Relaxed structures from a DFT study of interstitial W in Bi3SbTe6 (R-3m)

They can include metastable forms and reference structures, such as a clean host or a free molecule. Learned potentials proposed many of the starting structures, and made any amorphous part.

A periodic cell (Bi18Sb6Te36W, charge +2, net moment 4 μB), relaxed in HSE06 with forces of up to 0.22 eV/Å left:
61
Lattice="-4.3691 -2.5225 -10.4233 8.7383 5.045 -10.4233 0 -15.1351 0" pbc="T T T"
Bi 4.426 -0.085 -18.855
Sb 4.347 -7.564 -18.768
Te 4.341 -10.016 -17.103
Te 2.238 -6.307 -17.133
Te 4.405 -2.54 -17.093
Te 2.107 1.214 -17.124
Te 2.258 -8.815 -14.171
Te 6.509 -8.769 -14.169
Te 0.004 -5.091 -14.2
Te 6.604 -1.204 -14.172
Te 4.418 2.55 -14.227
Te 0.012 -12.777 -14.143
Te 4.344 -5.1 -14.144
Te 2.047 -1.168 -14.145
Bi 2.282 -11.343 -12.468
Bi 0.041 -7.619 -12.483
Sb 4.375 -7.56 -12.466
Bi 6.528 -3.721 -12.483
Bi 4.424 0.079 -12.468
Bi 6.606 3.814 -12.488
Bi -2.248 -11.345 -12.446
Bi -2.14 -3.873 -12.446
Bi 2.159 -3.841 -12.447
Sb 0.016 0.009 -12.237
Te 4.373 -10.084 -10.459
Te 6.559 1.261 -10.459
Te -2.189 -13.87 -10.376
Te 0.023 -10.127 -10.427
Te -2.183 -6.301 -10.433
Te 2.19 -6.301 -10.436
Te 6.558 -6.308 -10.432
Te -4.357 -2.515 -10.433
Te 0 -2.528 -10.376
Te 4.349 -2.486 -10.426
Te 2.182 1.26 -10.403
Sb 4.342 2.508 -8.495
Bi -0.069 -12.696 -8.39
Bi -2.17 -8.884 -8.379
Bi 2.218 -8.758 -8.444
Bi 6.508 -8.74 -8.429
Bi 4.328 -5.003 -8.379
Bi -2.22 -1.282 -8.351
Bi 2.079 -1.28 -8.389
Bi 6.631 -1.268 -8.445
Sb -0.009 -5.066 -8.346
Te -2.243 -11.392 -6.672
Te 2.255 -11.388 -6.671
Te 0.025 -7.519 -6.709
Te 4.372 -7.525 -6.669
Te -2.134 -3.845 -6.679
Te 2.12 -3.814 -6.671
Te 4.375 0.082 -6.672
Te -0.039 -0.023 -6.614
W 4.363 2.52 -5.304
Te -0.039 -10.063 -3.778
Te 2.124 -6.301 -3.72
Te 0.03 -2.592 -3.744
Te 2.332 1.346 -3.698
Bi -0.055 -12.529 -2.023
Sb 0.009 -5.044 -2.043
Te 0.007 -7.565 -0.011

A periodic cell (Bi18Sb6Te36W, net moment 2 μB), relaxed in HSE06 with forces of up to 0.11 eV/Å left:
61
Lattice="-4.3691 -2.5225 -10.4233 8.7383 5.045 -10.4233 0 -15.1351 0" pbc="T T T"
Sb 4.349 -7.58 -18.796
Bi 4.361 -0.056 -18.826
Te 4.34 -10.013 -17.113
Te 2.229 -6.306 -17.142
Te 4.398 -2.529 -17.085
Te 2.207 1.272 -16.979
Te 0.004 -12.827 -14.235
Te 2.264 -8.811 -14.158
Te 6.526 -8.763 -14.166
Te 0.002 -5.112 -14.206
Te 4.343 -5.07 -14.166
Te 6.607 -1.2 -14.157
Te 2.003 -1.147 -14.237
Te 4.429 2.557 -14.216
Bi 2.261 -11.354 -12.484
Bi -2.241 -11.341 -12.474
Bi 0.011 -7.618 -12.477
Bi -2.126 -3.796 -12.491
Bi 2.163 -3.837 -12.475
Bi 6.517 -3.749 -12.477
Bi 4.404 0.068 -12.484
Bi 6.61 3.816 -12.47
Sb 4.393 -7.592 -12.422
Sb 0.082 0.047 -12.291
Te 4.375 -10.063 -10.491
Te 2.201 -6.29 -10.459
Te 6.579 1.252 -10.491
Te -2.181 -13.87 -10.361
Te 0.028 -10.148 -10.422
Te -2.181 -6.282 -10.447
Te 6.576 -6.315 -10.446
Te -4.343 -2.507 -10.436
Te 0.005 -2.521 -10.361
Te 4.332 -2.468 -10.421
Te 2.148 1.24 -10.438
Bi -0.046 -12.67 -8.381
Bi -2.181 -8.858 -8.405
Bi 2.214 -8.787 -8.431
Bi 6.501 -8.809 -8.402
Sb -0.021 -5.055 -8.374
Bi 4.346 -5.028 -8.406
Bi -2.193 -1.267 -8.362
Bi 2.109 -1.272 -8.38
Bi 6.607 -1.258 -8.432
Sb 4.299 2.481 -8.145
Te -2.259 -11.375 -6.687
Te 0.022 -7.528 -6.72
Te 4.376 -7.538 -6.662
Te -2.133 -3.849 -6.688
Te 2.128 -3.836 -6.688
Te -0.023 -15.147 -6.601
Te 2.112 -11.294 -6.517
Te 4.385 -0.09 -6.521
W 4.344 2.509 -5.451
Te 2.315 -13.795 -3.845
Te -0.052 -10.058 -3.783
Te 2.149 -6.313 -3.743
Te 0.044 -2.58 -3.741
Bi 0.016 -12.556 -2.067
Sb -0.011 -5.013 -1.998
Te 0.022 -7.562 -0.035

A periodic cell (Bi18Sb6Te36W), relaxed in HSE06:
61
Lattice="-4.3691 -2.5225 -10.4233 8.7383 5.045 -10.4233 0 -15.1351 0" pbc="T T T"
Sb 4.342 -7.564 -18.8
Bi 4.363 -0.017 -18.801
Te 4.332 -10.019 -17.126
Te 2.204 -6.31 -17.126
Te 4.375 -2.515 -17.082
Te 2.263 1.305 -16.926
Te 0.034 -12.894 -14.197
Te 2.268 -8.806 -14.155
Te 6.525 -8.747 -14.177
Te -0.008 -5.133 -14.212
Te 4.34 -5.06 -14.196
Te 6.615 -1.2 -14.155
Te 1.956 -1.092 -14.197
Te 4.446 2.567 -14.208
Bi -2.235 -11.359 -12.526
Bi 2.307 -11.329 -12.454
Bi -0.002 -7.627 -12.468
Bi -2.123 -3.807 -12.495
Bi 2.152 -3.824 -12.525
Bi 6.501 -3.755 -12.468
Bi 4.449 0.094 -12.455
Bi 6.632 3.829 -12.483
Sb 4.389 -7.569 -12.426
Sb 0.065 0.038 -12.237
Te 4.37 -10.043 -10.536
Te -2.184 -6.292 -10.461
Te 2.202 -6.278 -10.477
Te 6.566 -6.313 -10.461
Te 6.595 1.239 -10.536
Te 0.012 -10.154 -10.425
Te -4.341 -2.506 -10.442
Te 4.319 -2.48 -10.425
Te 2.167 1.251 -10.398
Te -2.225 -13.853 -10.344
Te -0.002 -2.568 -10.344
Bi -0.044 -12.663 -8.385
Bi -2.195 -8.859 -8.42
Bi 2.209 -8.803 -8.392
Bi 6.536 -8.826 -8.377
Sb -0.011 -5.07 -8.377
Bi 4.337 -5.039 -8.42
Bi -2.174 -1.255 -8.392
Bi 2.119 -1.273 -8.385
Bi 6.589 -1.253 -8.393
Sb 4.326 2.497 -8.113
Te -2.285 -11.373 -6.692
Te 4.379 -7.566 -6.659
Te 0.006 -7.548 -6.703
Te -2.141 -3.851 -6.703
Te 2.114 -3.859 -6.692
Te -0.017 -0.009 -6.605
Te 2.083 -11.29 -6.534
Te 4.373 -0.117 -6.534
W 4.335 2.504 -5.493
Te -0.08 -10.052 -3.789
Te 2.157 -6.323 -3.773
Te 0.056 -2.588 -3.754
Te 2.353 1.358 -3.808
Bi 0.011 -12.547 -2.072
Sb 0.008 -5.027 -2.003
Te 0.034 -7.566 -0.053

A periodic cell (Bi18Sb6Te36W, charge -2, net moment 2 μB), relaxed in HSE06 with forces of up to 0.11 eV/Å left:
61
Lattice="-4.3691 -2.5225 -10.4233 8.7383 5.045 -10.4233 0 -15.1351 0" pbc="T T T"
Sb 4.35 -7.596 -18.847
Bi 4.288 -0.057 -18.822
Te 4.363 -10.009 -17.15
Te 2.175 -13.867 -17.089
Te 2.238 -6.386 -17.014
Te 4.434 -2.483 -17.005
Te 4.4 -12.577 -14.318
Te 4.386 -4.932 -14.255
Te 2.112 -1.254 -14.314
Te 6.657 -1.228 -14.264
Te 0.108 -12.741 -14.237
Te 0.035 -5.099 -14.22
Te 2.24 -8.826 -14.132
Te 6.506 -8.797 -14.141
Bi 2.21 -3.763 -12.552
Sb 0.024 -0.021 -12.582
Bi 4.395 0.02 -12.644
Bi 2.226 -11.409 -12.503
Bi -2.205 -11.332 -12.483
Bi -2.137 -3.774 -12.484
Bi 6.544 -3.746 -12.514
Bi 6.573 3.747 -12.54
Sb 4.393 -7.629 -12.433
Bi 0.041 -7.547 -12.391
Te -4.216 -10.136 -10.586
Te 4.401 -9.915 -10.599
Te -0.127 -2.6 -10.576
Te -2.159 -13.873 -10.416
Te 0.041 -10.15 -10.425
Te -2.194 -6.311 -10.437
Te 2.201 -6.277 -10.414
Te 6.537 -6.246 -10.432
Te 4.381 -2.373 -10.39
Te 2.295 1.196 -10.41
Te 6.469 1.199 -10.41
Te 8.724 5.036 -10.442
W 4.353 0.047 -8.714
Sb 4.326 -12.42 -8.41
Bi -2.207 -8.83 -8.416
Bi 2.167 -8.837 -8.407
Bi 6.54 -8.825 -8.418
Sb -0.026 -5.069 -8.422
Bi 1.971 -1.351 -8.358
Bi 6.735 -1.378 -8.365
Bi -2.184 -1.272 -8.401
Bi 0.017 -12.643 -8.313
Bi 4.364 -5.017 -8.304
Te -2.259 -11.388 -6.711
Te 4.354 -7.579 -6.656
Te 0.011 -7.527 -6.726
Te -2.154 -3.834 -6.737
Te 2.196 -11.359 -6.603
Te 2.121 -3.884 -6.623
Te -0.082 -15.106 -6.538
Te 4.307 -0.06 -6.123
Te -0.057 -2.632 -3.863
Te 2.21 -13.806 -3.768
Te -0.023 -10.088 -3.78
Te 2.152 -6.269 -3.74
Sb 0.015 -5.046 -2.137
Bi 0.014 -12.582 -1.975

A periodic cell (Bi18Sb6Te36W, charge -4, net moment 2 μB), relaxed in HSE06:
61
Lattice="-4.3691 -2.5225 -10.4233 8.7383 5.045 -10.4233 0 -15.1351 0" pbc="T T T"
Sb 4.391 -7.631 -18.758
Bi 4.361 0.037 -18.821
Te 4.4 -10.048 -17.177
Te 2.222 -6.344 -17.169
Te 2.111 1.218 -17.183
Te 4.345 -2.55 -17.131
Te 4.405 -12.572 -14.274
Te 4.407 -5.074 -14.292
Te 0.054 -12.605 -14.19
Te 2.196 -8.725 -14.229
Te 0.002 -5.164 -14.228
Te 6.64 -1.265 -14.216
Te 2.236 -1.212 -14.213
Te 6.33 -8.793 -14.148
Bi 2.192 -3.788 -12.576
Sb 0.113 -15.068 -12.517
Bi -2.225 -11.374 -12.522
Bi 2.269 -11.278 -12.536
Bi 6.437 -3.751 -12.466
Bi 4.474 0.071 -12.53
Bi 6.607 -11.306 -12.404
Bi -0.04 -7.689 -12.432
Sb 4.312 -7.58 -12.44
Bi -2.121 -3.917 -12.428
Te -2.25 -13.877 -10.687
Te 2.231 -13.806 -10.677
Te -0.026 -2.619 -10.696
Te 4.357 -9.96 -10.517
Te -2.217 -6.35 -10.463
Te 6.509 -6.297 -10.485
Te 4.319 -2.496 -10.485
Te 0.003 -10.183 -10.445
Te 2.112 -6.314 -10.365
Te 8.695 -2.548 -10.4
Te 6.549 1.257 -10.426
Bi 2.107 -8.787 -8.517
Bi -2.24 -8.96 -8.384
Bi 6.59 -8.842 -8.398
Bi 4.24 -5.011 -8.362
Bi 6.491 -1.262 -8.43
Bi 0.206 -13.204 -8.273
Sb 3.972 -12.648 -8.269
Sb -0.061 -5.008 -8.327
Bi 1.857 -0.885 -8.337
Bi -1.297 -0.82 -8.263
Te -2.23 -11.483 -6.705
Te 4.324 -7.569 -6.719
Te -0.034 -7.526 -6.734
Te -2.147 -3.797 -6.734
Te 2.045 -3.763 -6.704
W 2.342 1.176 -6.401
Te 2.407 -11.219 -6.339
Te 4.609 -0.12 -6.131
Te -0.035 -15.132 -5.659
Te -0.057 -10.064 -3.831
Te 2.111 -6.234 -3.788
Te -0.104 -2.705 -3.723
Te 2.289 1.318 -3.662
Bi -0.095 -12.49 -1.992
Sb -0.047 -5.072 -1.988
Te 0.036 0.02 -0.052

A periodic cell (Bi18Sb6Te36W, charge -4), relaxed in HSE06:
61
Lattice="-4.3691 -2.5225 -10.4233 8.7383 5.045 -10.4233 0 -15.1351 0" pbc="T T T"
Bi 4.362 0.035 -18.816
Sb 4.374 -7.639 -18.734
Te 2.115 -13.912 -17.191
Te 4.381 -10.042 -17.167
Te 2.204 -6.334 -17.17
Te 4.318 -2.567 -17.132
Te 4.396 -5.097 -14.291
Te 6.664 -1.292 -14.252
Te 4.415 2.546 -14.271
Te 0.065 -12.605 -14.187
Te 2.185 -8.734 -14.241
Te -0.012 -5.14 -14.244
Te 2.232 -1.196 -14.217
Te 6.352 -8.805 -14.133
Bi 2.18 -3.759 -12.59
Sb 0.117 -15.056 -12.499
Bi -2.238 -11.382 -12.525
Bi 2.279 -11.269 -12.539
Bi -0.055 -7.688 -12.462
Bi 6.437 -3.757 -12.489
Bi 4.505 0.057 -12.542
Sb 4.315 -7.578 -12.432
Bi -2.116 -3.904 -12.404
Bi 6.62 3.818 -12.397
Te -2.241 -13.857 -10.685
Te -0.002 -2.611 -10.68
Te 2.262 1.305 -10.689
Te -0.001 -10.165 -10.474
Te 4.369 -9.993 -10.516
Te -2.218 -6.375 -10.453
Te 6.479 -6.291 -10.47
Te -4.339 -2.509 -10.457
Te 4.336 -2.523 -10.53
Te 6.559 1.247 -10.459
Te 2.13 -6.333 -10.389
Te 8.685 -2.533 -10.412
Bi 2.123 -8.792 -8.552
Bi -2.261 -8.97 -8.393
Bi 6.584 -8.83 -8.387
Bi 4.228 -5.016 -8.368
Bi 6.446 -1.236 -8.422
Bi 0.214 -13.163 -8.305
Sb 3.941 -12.723 -8.275
Sb -0.094 -5.009 -8.312
Bi 1.91 -0.871 -8.332
Bi -1.205 -0.775 -8.253
Te -0.02 -7.532 -6.756
Te -2.226 -11.505 -6.706
Te 4.301 -7.565 -6.713
Te -2.164 -3.827 -6.712
Te 2.032 -3.737 -6.716
Te 2.408 -11.221 -6.313
W 2.252 1.23 -6.318
Te 4.554 -0.025 -6.125
Te 0.017 -0.003 -5.651
Te -0.038 -10.091 -3.854
Te 2.116 -6.244 -3.817
Te -0.088 -2.712 -3.697
Te 2.279 -13.802 -3.587
Bi -0.089 -12.483 -1.972
Sb -0.028 -5.101 -1.994

A periodic cell (Bi18Sb6Te36W, charge -1, net moment 3 μB), relaxed in HSE06:
61
Lattice="-4.3691 -2.5225 -10.4233 8.7383 5.045 -10.4233 0 -15.1351 0" pbc="T T T"
Sb 4.356 -7.595 -18.807
Bi 4.32 -0.047 -18.802
Te 4.338 -10.018 -17.126
Te 2.239 -6.332 -17.138
Te 4.38 -2.534 -17.08
Te 2.243 1.294 -16.891
Te -0.007 -12.811 -14.262
Te 2.013 -1.165 -14.264
Te 2.259 -8.806 -14.164
Te 6.532 -8.767 -14.151
Te 0.002 -5.109 -14.209
Te 4.353 -5.082 -14.165
Te 6.609 -1.205 -14.164
Te 4.459 2.574 -14.222
Bi 2.247 -11.362 -12.502
Bi -2.222 -11.333 -12.46
Bi 0.003 -7.607 -12.482
Bi -2.116 -3.787 -12.488
Bi 2.181 -3.824 -12.459
Bi 6.522 -3.762 -12.482
Bi 4.391 0.06 -12.503
Sb 4.394 -7.595 -12.413
Bi 6.604 3.813 -12.438
Sb 0.098 0.056 -12.322
Te 4.359 -10.065 -10.482
Te 2.205 -6.292 -10.454
Te 6.571 1.239 -10.484
Te -2.173 -13.86 -10.371
Te 0.023 -10.154 -10.43
Te -2.186 -6.282 -10.447
Te 6.573 -6.32 -10.447
Te -4.333 -2.501 -10.418
Te 0.016 -2.52 -10.369
Te 4.324 -2.469 -10.428
Te 2.143 1.237 -10.444
Bi 2.176 -8.773 -8.458
Bi 6.6 -1.298 -8.459
Bi -0.036 -12.658 -8.351
Bi -2.194 -8.849 -8.395
Bi 6.488 -8.849 -8.378
Sb -0.032 -5.044 -8.384
Bi 4.346 -5.042 -8.395
Bi -2.182 -1.259 -8.39
Bi 2.125 -1.271 -8.35
Sb 4.276 2.467 -8.167
Te -2.266 -11.372 -6.678
Te 0.005 -7.51 -6.714
Te 4.364 -7.55 -6.658
Te -2.138 -3.845 -6.7
Te 2.125 -3.844 -6.677
Te -0.023 -0.013 -6.583
Te 2.131 -11.295 -6.541
Te 4.392 -0.075 -6.545
W 4.374 2.525 -5.465
Te 2.322 -13.792 -3.867
Te -0.051 -10.059 -3.788
Te 2.145 -6.3 -3.743
Te 0.043 -2.572 -3.726
Bi 0.029 -12.551 -2.063
Sb -0.012 -5.01 -1.991
Te 0.023 -7.557 -0.032

A periodic cell (Bi18Sb6Te36W, charge -1, net moment 1 μB), relaxed in HSE06:
61
Lattice="-4.3691 -2.5225 -10.4233 8.7383 5.045 -10.4233 0 -15.1351 0" pbc="T T T"
Sb 4.352 -7.599 -18.804
Bi 4.306 -0.025 -18.806
Te 4.341 -10.019 -17.126
Te 2.224 -6.326 -17.124
Te 4.392 -2.524 -17.068
Te 2.262 1.306 -16.908
Te 0.02 -12.901 -14.252
Te 1.945 -1.1 -14.251
Te 6.52 -8.749 -14.159
Te 0.011 -5.116 -14.2
Te 4.349 -5.083 -14.185
Te 4.451 2.57 -14.178
Te 2.267 -8.807 -14.138
Te 6.614 -1.2 -14.139
Bi 2.254 -11.36 -12.477
Bi -2.221 -11.334 -12.505
Bi -0.016 -7.611 -12.466
Bi -2.116 -3.785 -12.487
Bi 2.181 -3.824 -12.505
Bi 6.508 -3.775 -12.465
Bi 4.396 0.065 -12.478
Bi 6.625 3.826 -12.459
Sb 4.403 -7.589 -12.399
Sb 0.073 0.042 -12.28
Te -4.33 -10.092 -10.466
Te 4.376 -10.068 -10.491
Te -2.18 -6.271 -10.451
Te 2.202 -6.271 -10.466
Te 6.586 -6.319 -10.451
Te 6.576 1.257 -10.492
Te -2.206 -13.857 -10.358
Te 0.033 -10.15 -10.415
Te -4.34 -2.506 -10.431
Te 0.004 -2.549 -10.358
Te 4.334 -2.464 -10.415
Te 2.14 1.236 -10.432
Bi -0.04 -12.66 -8.384
Bi 6.501 -8.87 -8.383
Bi -2.193 -8.848 -8.405
Bi 2.201 -8.744 -8.419
Sb -0.036 -5.043 -8.381
Bi 4.348 -5.043 -8.405
Bi -2.192 -1.266 -8.389
Bi 2.122 -1.273 -8.385
Bi 6.637 -1.29 -8.42
Sb 4.248 2.452 -8.166
Te -2.267 -11.371 -6.691
Te 0.003 -7.522 -6.701
Te -2.139 -3.844 -6.703
Te 2.126 -3.846 -6.691
Te 2.122 -11.292 -6.576
Te 4.379 -7.548 -6.645
Te 4.389 -0.084 -6.578
Te -0.016 -0.008 -6.613
W 4.331 2.5 -5.522
Te -0.058 -10.045 -3.776
Te 2.142 -6.305 -3.762
Te 2.352 1.359 -3.835
Te 0.052 -2.591 -3.735
Bi 0.033 -12.552 -2.063
Sb -0.002 -5.005 -1.976

A periodic cell (Bi18Sb6Te36W, charge +1, net moment 3 μB), relaxed in HSE06:
61
Lattice="-4.3691 -2.5225 -10.4233 8.7383 5.045 -10.4233 0 -15.1351 0" pbc="T T T"
Sb 4.354 -7.574 -18.794
Bi 4.387 -0.074 -18.846
Te 2.244 -6.31 -17.157
Te 4.347 -10.017 -17.124
Te 4.4 -2.532 -17.085
Te 2.229 1.285 -16.991
Te 0.013 -12.808 -14.202
Te 2.264 -8.823 -14.155
Te 6.518 -8.769 -14.158
Te 0.004 -5.103 -14.208
Te 4.346 -5.079 -14.156
Te 6.598 -1.194 -14.155
Te 2.023 -1.15 -14.204
Te 4.429 2.556 -14.214
Bi 2.274 -11.356 -12.474
Bi -2.232 -11.342 -12.486
Bi 0.025 -7.625 -12.484
Bi -2.125 -3.823 -12.482
Bi 2.169 -3.829 -12.487
Bi 6.517 -3.734 -12.484
Bi 4.41 0.078 -12.474
Bi 6.611 3.817 -12.469
Sb 4.387 -7.601 -12.421
Sb 0.06 0.034 -12.264
Te 4.375 -10.065 -10.479
Te 6.578 1.253 -10.479
Te -2.175 -13.869 -10.387
Te 0.022 -10.131 -10.421
Te -2.186 -6.284 -10.44
Te 2.194 -6.298 -10.443
Te 6.571 -6.319 -10.439
Te -4.347 -2.509 -10.434
Te 0.009 -2.517 -10.387
Te 4.344 -2.482 -10.421
Te 2.145 1.238 -10.437
Bi -0.062 -12.685 -8.381
Bi -2.18 -8.866 -8.402
Bi 2.218 -8.762 -8.441
Bi 6.498 -8.777 -8.42
Sb -0.014 -5.054 -8.372
Bi 4.339 -5.022 -8.402
Bi -2.199 -1.269 -8.369
Bi 2.09 -1.277 -8.38
Bi 6.629 -1.266 -8.442
Sb 4.295 2.48 -8.168
Te -2.248 -11.383 -6.688
Te 0.025 -7.515 -6.734
Te 4.375 -7.534 -6.661
Te -2.132 -3.839 -6.7
Te 2.125 -3.822 -6.688
Te -0.03 -15.151 -6.602
Te 2.115 -11.313 -6.545
Te 4.371 -0.078 -6.544
W 4.341 2.507 -5.437
Te 2.292 -13.809 -3.82
Te -0.045 -10.059 -3.785
Te 2.143 -6.308 -3.732
Te 0.034 -2.585 -3.735
Bi -0.005 -12.54 -2.057
Sb -0.02 -5.014 -1.998
Te 0.012 -7.563 -0.02

A periodic cell (Bi18Sb6Te36W, charge +1, net moment 1 μB), relaxed in HSE06:
61
Lattice="-4.3691 -2.5225 -10.4233 8.7383 5.045 -10.4233 0 -15.1351 0" pbc="T T T"
Sb 4.334 -7.555 -18.792
Bi 4.41 -0.044 -18.815
Te 2.224 -6.299 -17.157
Te 4.334 -10.011 -17.111
Te 4.381 -2.528 -17.105
Te 2.214 1.279 -17.007
Te 0.005 -12.837 -14.172
Te 2.269 -8.798 -14.158
Te 6.528 -8.754 -14.179
Te -0.009 -5.131 -14.194
Te 4.333 -5.07 -14.178
Te 6.623 -1.204 -14.158
Te 1.993 -1.144 -14.173
Te 4.444 2.566 -14.233
Bi -2.265 -11.351 -12.482
Bi 2.31 -11.326 -12.465
Bi 0.002 -7.639 -12.47
Bi 2.145 -3.853 -12.482
Bi -2.14 -3.809 -12.495
Bi 6.492 -3.746 -12.47
Bi 4.453 0.096 -12.465
Bi 6.629 3.827 -12.489
Sb 4.388 -7.57 -12.435
Sb 0.089 0.052 -12.22
Te 4.373 -10.052 -10.531
Te -2.181 -6.29 -10.455
Te 2.199 -6.294 -10.469
Te 6.569 -6.311 -10.455
Te 6.588 1.246 -10.531
Te -2.182 -13.87 -10.351
Te 0.019 -10.159 -10.431
Te -4.344 -2.508 -10.447
Te 0.005 -2.522 -10.351
Te 4.319 -2.471 -10.431
Te 2.169 1.252 -10.427
Bi -0.059 -12.679 -8.391
Bi -2.189 -8.861 -8.431
Bi 2.223 -8.838 -8.419
Bi 6.537 -8.772 -8.392
Sb -0.007 -5.083 -8.369
Bi 4.339 -5.032 -8.431
Bi -2.191 -1.264 -8.379
Bi 2.098 -1.278 -8.391
Bi 6.564 -1.223 -8.419
Sb 4.338 2.505 -8.099
Te -2.273 -11.375 -6.699
Te 4.371 -7.555 -6.682
Te 0.025 -7.537 -6.733
Te -2.134 -3.853 -6.688
Te 2.119 -3.848 -6.7
Te -0.028 -0.016 -6.605
Te 2.087 -11.282 -6.502
Te 4.38 -0.119 -6.501
W 4.362 2.518 -5.434
Te -0.078 -10.055 -3.771
Te 2.144 -6.325 -3.754
Te 0.052 -2.582 -3.757
Te 2.326 1.343 -3.81
Bi 0 -12.561 -2.072
Sb 0.007 -5.027 -2.011
Te 0.018 -7.561 -0.045

A periodic cell (Bi18Sb6Te36W, charge +6), relaxed in DD-RSH-CAM:
61
Lattice="-4.3691 -2.5225 -10.4233 8.7383 5.045 -10.4233 0 -15.1351 0" pbc="T T T"
Te 4.377 -5.092 -20.796
Sb 4.384 -7.333 -19
Bi 4.331 -0.167 -19.016
Te 2.279 -6.322 -17.076
Te 4.392 -10.122 -16.983
Te 4.322 -2.498 -17.013
Te 2.211 1.277 -16.881
W 4.381 2.53 -16.424
Te -0.012 -5.033 -14.309
Te -0.013 -12.675 -14.213
Te 2.22 -8.809 -14.189
Te 6.516 -8.812 -14.178
Te 4.381 -5.128 -14.244
Te 2.124 -1.239 -14.212
Te 6.587 -1.241 -14.189
Te 4.387 2.533 -13.913
Bi -2.246 -11.294 -12.554
Sb 4.439 -7.598 -12.571
Bi -0.004 -7.539 -12.565
Bi 2.202 -3.865 -12.554
Bi 6.576 -3.801 -12.566
Sb -0.036 -0.02 -12.608
Bi -2.091 -3.792 -12.48
Bi 1.931 -11.234 -12.358
Bi 4.344 -0.277 -12.357
Bi 6.769 3.908 -12.294
Te -2.163 -13.843 -10.449
Te 4.337 -10.083 -10.445
Te -0.08 -10.048 -10.435
Te -2.199 -6.341 -10.418
Te 2.148 -6.274 -10.373
Te 6.515 -6.3 -10.417
Te 4.365 -2.612 -10.434
Te -4.325 -2.496 -10.392
Te 0.036 -2.518 -10.449
Te 6.544 1.231 -10.444
Te 2.225 1.286 -10.346
Bi -1.968 -16.269 -8.56
Bi 6.389 -8.777 -8.594
Sb 0.209 -5.149 -8.579
Sb 4.158 2.401 -8.566
Bi -0.035 -12.568 -8.316
Bi 2.159 -8.876 -8.299
Bi 2.205 -1.312 -8.316
Bi 6.5 -1.259 -8.298
Bi -2.216 -8.769 -8.246
Bi 4.405 -5.101 -8.246
Te -2.277 -11.385 -6.657
Te 0.033 -7.478 -6.654
Te 2.108 -3.845 -6.657
Te 2.228 -11.419 -6.646
Te 4.366 -7.619 -6.59
Te -2.201 -3.746 -6.56
Te 0.022 0.014 -6.615
Te 4.331 0.073 -6.645
Te 0.005 -10.105 -3.886
Te 2.118 -6.254 -3.821
Te -0.005 -2.563 -3.755
Te 2.24 1.294 -3.791
Bi 0.039 -12.527 -2.057
Sb 0.008 -4.969 -2.148

A periodic cell (Bi18Sb6Te36W, charge +5, net moment 1 μB), relaxed in DD-RSH-CAM:
61
Lattice="-4.3691 -2.5225 -10.4233 8.7383 5.045 -10.4233 0 -15.1351 0" pbc="T T T"
Te 4.362 -5.049 -20.827
Bi 4.493 -0.082 -18.846
Sb 4.311 -7.552 -18.749
Te 4.339 -10.021 -17.052
Te 2.247 -6.325 -17.057
Te 4.407 -2.551 -17.075
Te 2.057 1.179 -17.065
Te 4.426 -12.575 -14.257
Te 2.276 -8.825 -14.197
Te 6.506 -8.791 -14.216
Te -0.023 -5.083 -14.229
Te 4.35 -5.104 -14.187
Te 6.594 -1.229 -14.205
Te 1.998 -1.114 -14.158
Te 0.06 -12.826 -14.139
Bi -2.224 -11.416 -12.517
Bi 0.059 -7.624 -12.519
Sb 4.378 -7.528 -12.51
Bi 2.122 -3.765 -12.54
Bi 6.488 -3.721 -12.457
Bi 4.424 0.085 -12.516
Bi 6.631 3.813 -12.526
Bi 2.379 -11.287 -12.391
Bi -2.17 -3.934 -12.395
Sb 0.06 -0.02 -12.15
Te -0.001 -10.131 -10.452
Te 4.402 -10.093 -10.466
Te -2.218 -13.885 -10.365
Te -2.186 -6.312 -10.422
Te 2.186 -6.285 -10.428
Te 6.562 -6.327 -10.419
Te -4.352 -2.528 -10.428
Te 0.037 -2.52 -10.359
Te 4.366 -2.537 -10.448
Te 6.568 1.232 -10.445
Te 2.233 1.265 -10.333
Sb 4.506 2.416 -8.681
Bi -0.154 -12.73 -8.464
Bi 2.191 -8.665 -8.518
Bi -2.162 -8.916 -8.353
Bi 6.541 -8.699 -8.366
Bi 6.669 -1.299 -8.429
Sb 0.013 -5.065 -8.295
Bi 4.34 -4.977 -8.339
Bi -2.244 -1.307 -8.324
Bi 2.067 -1.248 -8.317
Te -2.254 -11.426 -6.654
Te 4.34 -7.566 -6.653
Te 0.04 -7.507 -6.693
Te 4.359 0.187 -6.653
Te -0.063 -15.144 -6.585
Te -2.128 -3.848 -6.628
Te 2.122 -3.814 -6.612
Te 2.049 -11.317 -6.495
W 4.121 -12.408 -5.469
Te 0.003 -10.101 -3.84
Te 2.131 -6.325 -3.787
Te 0.043 -2.596 -3.783
Te 2.469 1.4 -3.621
Sb 0.06 -5.097 -2.15
Bi -0.091 -12.552 -2.058
